- solid V(iPr-amd)(C5Me5)Cl, molecular crystal, space group P21/c, Z = 4 in the primitive cell: r²SCAN-D4//rev-vdW-DF2 (remark: the same calculation in rev-vdW-DF2 missed its lab check on differences between like compounds) energy of sublimation in the static-lattice approximation 115.8 kJ mol⁻¹, molar enthalpy of sublimation at T = 298 K, taken as the electronic sublimation energy minus 2RT 110.8 kJ mol⁻¹, D4 contribution to ΔE$_{sub}$ (static) 73.8 kJ mol⁻¹